- Pb4S3Se [P2/c]: PBEsol0 theoretical VBM–CBM gap 1.5 eV
- manganese iron nitride Mn2Fe2N [Pmma, No. 51]: GGA-PBEsol (remark: doubtful) longest Mn bond length in the first coordination shell 1.846 Å